Simulation summary

When PtV2Ge4 (space group R-3m) is calculated with MACE-MPA-0 (machine-learned potential), the ΔH_f is -0.2 eV per atom.
We ran MS-PBEl on V2CS (space group P63/mmc, #194) and found that its ΔH_f is -0.7 eV per atom.